First-principles data

a free-standing (101) film of 8 cation layers cut from polar orthorhombic (Pca21) HfO2 (polar axis c, with 2 × (O replaced by 2 F) on each face per 36 Å² cell) was studied in r²SCAN+rVV10 (remark: not checked against measurements; includes the effect of the field from its faces' net charge; it may have no barrier to the lower form; only metastable), where its excess stress per surface in the direction of the 5.01 Å cell edge (positive values tensile) equals -2.08 N/m, its excess stress per surface transverse to the 5.01 Å cell edge (positive values tensile) equals -1.45 N/m and its absolute off-diagonal in-plane component of the excess stress tensor per face, with one axis along the 5.01 Å cell edge equals 0.13 N/m.